Calculated properties

At the rev-vdW-DF2 level, C10H10Cl4N2Pt in C2/m, no. 12 shows a calculated band-gap energy of 0.70 eV.
According to PBEsol+DMFT, Cu4NiSi2S7 in C2, no. 5 (at p = 3 GPa) has a calculated band-gap energy of 0.00 eV.